Simulation summary

TaNb2Mo2Si10(010) (space group No. 69), 8.0-Å-thick slab by optB88-vdW -> density of states within about 0.2 eV of the Fermi level 0.426 states/eV per atom
Tc2P3, (100) film, about 10 Å thick, with Sb for the outermost P by HSE12 -> density of states within about 0.2 eV of the Fermi level 0.267 states/eV per atom
La3Si2C2 (space group I4/mmm) by vdW-DF3-opt1 -> density of states within about 0.2 eV of the Fermi level 0.698 states/eV per atom
Nb4AlB(101) (space group No. 124), 3.9-Å-thick slab by vdW-DF2 -> density of states within about 0.2 eV of the Fermi level 0.844 states/eV per atom
Rh4Ni5(100) (space group No. 139), 15.5-Å-thick slab by PBEsol -> density of states within about 0.2 eV of the Fermi level 1.748 states/eV per atom, spin polarisation near the Fermi level -22.13 %, largest spin moment on one atom 0.820 μB
Zr2WGe2 (space group P4/mbm) by HSE06 -> density of states within about 0.2 eV of the Fermi level 0.228 states/eV per atom
FePt4Zn(110) (space group No. 123), 5.8-Å-thick slab by r2SCAN -> density of states within about 0.2 eV of the Fermi level 0.760 states/eV per atom, spin polarisation near the Fermi level -26.65 %, largest spin moment on one atom 3.470 μB
Ir8Rh (space group I4/mmm), (100) surface, 8.1 Å film by PBEsol -> density of states within about 0.2 eV of the Fermi level 1.151 states/eV per atom
ordered Ga0.5Al0.5As(100) (space group No. 44), 5.6-Å-thick slab by PBEsol -> density of states within about 0.2 eV of the Fermi level 0.342 states/eV per atom
Ta4ZnGaC2 (space group P-6m2), (11-20) surface, 4.6 Å film by HISS+SOC (remark: doubtful) -> density of states within about 0.2 eV of the Fermi level 0.396 states/eV per atom
Au4Si (space group C2221), (001) surface, 11.7 Å film by rMS-RPBEl -> density of states within about 0.2 eV of the Fermi level 0.304 states/eV per atom
WCr2(10-10) (space group No. 194), 8.2-Å-thick slab by HISS -> density of states within about 0.2 eV of the Fermi level 0.538 states/eV per atom
CsCl-type ScZn(110), 7.0-Å-thick slab by LDA -> density of states within about 0.2 eV of the Fermi level 1.150 states/eV per atom
Hf3NbCN2(010) (space group No. 44), 9.0-Å-thick slab by PBEsol -> density of states within about 0.2 eV of the Fermi level 0.526 states/eV per atom
Zr2ZnN(11-20) (space group No. 166), 9.8-Å-thick slab by HSE06 -> density of states within about 0.2 eV of the Fermi level 0.395 states/eV per atom
ScHfAg, slab model of the (001) surface, approximately 12 Å in thickness, {001}-oriented in the parent tetragonal frame, yttrium in place of the outermost scandium by PBEsol -> density of states within about 0.2 eV of the Fermi level 1.388 states/eV per atom